DFT results

We ran PBEsol+D3(BJ) on GeSi3C3Sn (No. 8) (remark: doubtful: it includes the strain energy of another functional's geometry) and found that its E_form is 0.26 eV per atom.

We ran PET-OMat-S (machine-learned potential) on In3SiCN3 (No. 6) and found that its E_form is -0.03 eV per atom.

We ran mBEEF on AuIn2 (No. 129) (remark: doubtful: it includes the strain energy of another functional's geometry) and found that its E_form is -0.07 eV per atom. When AuIn2 (Fm-3m) is measured, the formation enthalpy is -18 kcal/mol (298.15 K).

When Rb2SeF4Br2 (No. 139) is calculated with vdW-DF3-opt2, the E_form is -1.97 eV per atom.